Computed values

ωB97M-V/SMD//B3LYP-D4 with no outer waters run on [Cd(C₄H₄O₆)(OH)(H₂O)₂]⁻(aq), distorted octahedral, singlet, ligand bound by 2 alcohol OH and 1 carboxyl O, protonated at coordinated alcohol O ×2; ligand, in any protonation state: L-tartrate finished: WBI of the Cd–O bond to the ligand's carboxyl group = 0.11, lowest Wiberg bond order from Cd to the ligand's alcohol OH = 0.06, highest Wiberg bond order from Cd to the ligand's alcohol OH = 0.07, Cd-OH bond order (Wiberg) = 0.26, lowest Cd–OH2 Wiberg bond index = 0.09, largest Cd–water Wiberg bond order = 0.10